DFT results

rhombohedral NaAgF2 (R-3m) by DFT (PBEsol) => static dielectric constant 5
zinc-blende ZnSe (F-43m) by r²SCAN+D3(BJ) => static dielectric constant 9; vs observed: static permittivity 9.2 (300 K)
cubic K2SrOsO6 (Fm-3m) by DFT (PBEsol) (remark: doubtful) => static dielectric constant 21
orthorhombic SrYAgSe3 (Cmcm) by r2SCAN meta-GGA => static dielectric constant 17